Simulation summary

crystal  space group  theory  result
CdHfO3  Pnma  r2SCAN  density 9.05 g/cm³; energy above competing phases 18 meV/atom; cohesive energy 5.96 eV/atom
TiTeI  P63mc  r2SCAN+rVV10  density 5.74 g/cm³; cohesive energy 3.77 eV/atom